DFT results

crystal & space group & case & theory & remark & result \\
\hline
ScRhAs & Pnma & (001) surface, 11.2 Å film & DFT-r2SCAN & - & D(E) averaged from about 0.2 eV below to about 0.2 eV above E$_{F}$ 0.706 states/eV per atom \\
FeNiSe$_{4}$ & C2/m & atomically thin sheet, 1-layer & r2SCAN+rVV10 & - & D(E) averaged from about 0.2 eV below to about 0.2 eV above E$_{F}$ 0.343 states/eV per atom; electron spin polarization in an energy window around E$_{F}$ -58.93 %; largest local spin magnetic moment μ$_{spin}$ 1.982 Bohr magnetons \\
Sc4ZrZn & P4/mmm & (110) surface, 4.5 Å film & DFT-HSE06 & - & D(E) averaged from about 0.2 eV below to about 0.2 eV above E$_{F}$ 0.802 states/eV per atom \\
Ca$_{3}$InGa & Cmcm & - & HLE17 & - & D(E) averaged from about 0.2 eV below to about 0.2 eV above E$_{F}$ 0.548 states/eV per atom \\
Hg$_{2}$NbF$_{6}$ & P$\bar{3}$1m & - & DFT-r2SCAN & - & D(E) averaged from about 0.2 eV below to about 0.2 eV above E$_{F}$ 0.067 states/eV per atom \\
La$_{3}$Cu$_{2}$Zn & P4/mmm & (110) facet, 7.7 Å thick film & r2SCAN+D4+SOC & - & D(E) averaged from about 0.2 eV below to about 0.2 eV above E$_{F}$ 0.939 states/eV per atom \\
LaRuZn & P-62m & - & DFT-PBEsol & - & D(E) averaged from about 0.2 eV below to about 0.2 eV above E$_{F}$ 0.607 states/eV per atom \\
MnP-type tungsten monophosphide & Pnma & (110) facet, 7.0 Å thick film & DFT-r2SCAN & - & D(E) averaged from about 0.2 eV below to about 0.2 eV above E$_{F}$ 0.449 states/eV per atom \\
Ti$_{3}$MoC$_{4}$ & R$\bar{3}$m & (11$\bar{2}$0) facet, 6.1 Å thick film & DFT-r2SCAN & - & D(E) averaged from about 0.2 eV below to about 0.2 eV above E$_{F}$ 0.416 states/eV per atom \\
Ga2Al & P4/mmm & - & PBEsol+SOC & - & D(E) averaged from about 0.2 eV below to about 0.2 eV above E$_{F}$ 0.421 states/eV per atom; Fermi velocity averaged over the Fermi surface 10.93 10⁵ m/s \\
TaNbSn & I4mm & (100) facet, 3.5 Å thick film & DFT (LDA) & doubtful & D(E) averaged from about 0.2 eV below to about 0.2 eV above E$_{F}$ 0.943 states/eV per atom \\
MgZrPd2 & Fm-3m & (110) surface, 9.2 Å film & mBEEF & doubtful & D(E) averaged from about 0.2 eV below to about 0.2 eV above E$_{F}$ 0.642 states/eV per atom \\
GdCo$_{2}$B$_{2}$ & - & thin (101)-oriented layer, about 10 Å thick, with iridium in place of the outermost cobalt & DFT-HSE06 & - & D(E) averaged from about 0.2 eV below to about 0.2 eV above E$_{F}$ 0.232 states/eV per atom; electron spin polarization in an energy window around E$_{F}$ 37.91 %; largest local spin magnetic moment μ$_{spin}$ 7.096 Bohr magnetons \\
TaFeTe2 & P3m1 & - & r2SCAN+rVV10 & - & D(E) averaged from about 0.2 eV below to about 0.2 eV above E$_{F}$ 0.212 states/eV per atom; Fermi velocity averaged over the Fermi surface 2.084 10⁵ m/s; electron spin polarization in an energy window around E$_{F}$ -81.47 %; largest local spin magnetic moment μ$_{spin}$ 1.421 Bohr magnetons \\
BaRhGe$_{3}$ & I4mm & - & mBEEF & - & D(E) averaged from about 0.2 eV below to about 0.2 eV above E$_{F}$ 0.374 states/eV per atom \\
Sc$_{6}$As$_{5}$Se & C2/m & (010) facet, 5.7 Å thick film & DFT-HSE06 & - & D(E) averaged from about 0.2 eV below to about 0.2 eV above E$_{F}$ 0.330 states/eV per atom \\
iron tetraboride (FeB$_{4}$) & P6$_{3}$/mmc & (10$\bar{1}$0) facet, 7.4 Å thick film & DFT-PBEsol & - & D(E) averaged from about 0.2 eV below to about 0.2 eV above E$_{F}$ 0.311 states/eV per atom; electron spin polarization in an energy window around E$_{F}$ 0.77 %; largest local spin magnetic moment μ$_{spin}$ 1.100 Bohr magnetons \\
SrIn$_{5}$ & Cmmm & (100) facet, 9.4 Å thick film & WC & - & D(E) averaged from about 0.2 eV below to about 0.2 eV above E$_{F}$ 0.587 states/eV per atom \\
IrNiSn$_{4}$ & P4/mmm & (101) facet, 7.2 Å thick film & r2SCAN+rVV10 & doubtful & D(E) averaged from about 0.2 eV below to about 0.2 eV above E$_{F}$ 0.360 states/eV per atom \\
Co$_{2}$Si$_{3}$ & - & thin (0001)-oriented layer, ≈9-Å-thick layer & DFT-r2SCAN & - & D(E) averaged from about 0.2 eV below to about 0.2 eV above E$_{F}$ 0.650 states/eV per atom \\
VWMo$_{2}$Si$_{8}$ & Cmm2 & (010) facet, 11.7 Å thick film & r2SCAN+rVV10+SOC & - & D(E) averaged from about 0.2 eV below to about 0.2 eV above E$_{F}$ 0.481 states/eV per atom \\
WPtAu & P4/nmm & (100) facet, 9.7 Å thick film & DFT-r2SCAN & - & D(E) averaged from about 0.2 eV below to about 0.2 eV above E$_{F}$ 0.540 states/eV per atom \\
CoCu3Al6 & P3m1 & (11-20) surface, 6.1 Å film & HISS & - & D(E) averaged from about 0.2 eV below to about 0.2 eV above E$_{F}$ 0.286 states/eV per atom \\
CrAu$_{8}$ & I4/mmm & (100) facet, 8.6 Å thick film & DFT-PBEsol & - & D(E) averaged from about 0.2 eV below to about 0.2 eV above E$_{F}$ 0.393 states/eV per atom; electron spin polarization in an energy window around E$_{F}$ 20.39 %; largest local spin magnetic moment μ$_{spin}$ 3.637 Bohr magnetons \\
Ti$_{4}$AlSiC$_{2}$ & P$\bar{6}$m2 & (11$\bar{2}$0) facet, 4.5 Å thick film & DFT-HSE06 & - & D(E) averaged from about 0.2 eV below to about 0.2 eV above E$_{F}$ 0.364 states/eV per atom \\
U$_{2}$PN$_{2}$ & P$\bar{3}$m1 & (10$\bar{1}$1) facet, 8.7 Å thick film & PBEsol+SOC & doubtful: the average over energy may be far from the value at the Fermi level itself, and can even change the other way & D(E) averaged from about 0.2 eV below to about 0.2 eV above E$_{F}$ 1.927 states/eV per atom \\
ordered SnSi$_{1.5}$Ge$_{1.5}$C & I$\bar{4}$m2 & - & DFT-r2SCAN & - & D(E) averaged from about 0.2 eV below to about 0.2 eV above E$_{F}$ 0.097 states/eV per atom \\
FeCo$_{4}$Ni & P3m1 & (11$\bar{2}$0) facet, 7.4 Å thick film & HSE12 & doubtful: the cells may differ in a second way, such as a distortion that only some of them made, so their differences needn't come from the stated change & D(E) averaged from about 0.2 eV below to about 0.2 eV above E$_{F}$ 0.134 states/eV per atom; electron spin polarization in an energy window around E$_{F}$ 75.51 % \\
Sr$_{4}$Au$_{2}$N & I4/mmm & (001) facet, 15.7 Å thick film & r2SCAN+SOC & doubtful & D(E) averaged from about 0.2 eV below to about 0.2 eV above E$_{F}$ 0.482 states/eV per atom \\
TiCoAl$_{2}$ & - & thin (11$\bar{2}$0)-oriented layer, ≈8-Å-thick layer with the outermost Al substituted by Ga, indices in the ordered crystal's lattice basis & DFT-r2SCAN & doubtful: the run may have ended in a false, metastable or unconverged electronic or spin state & D(E) averaged from about 0.2 eV below to about 0.2 eV above E$_{F}$ 0.684 states/eV per atom; electron spin polarization in an energy window around E$_{F}$ -5.14 %; largest local spin magnetic moment μ$_{spin}$ 1.661 Bohr magnetons \\
La$_{8}$Al$_{2}$Ge & C2/m & (001) facet, 6.7 Å thick film & DFT (LDA) & - & D(E) averaged from about 0.2 eV below to about 0.2 eV above E$_{F}$ 1.125 states/eV per atom \\
Ca$_{2}$Ag & I4/mmm & (100) facet, 9.2 Å thick film & DFT-r2SCAN & doubtful & D(E) averaged from about 0.2 eV below to about 0.2 eV above E$_{F}$ 0.829 states/eV per atom \\